[r2SCAN+rVV10] Ac5InTe4 [I4/m]: volume = 38 Å^3/atom
[HSE06 hybrid DFT] orthorhombic YPS [#62]: volume = 20 Å^3/atom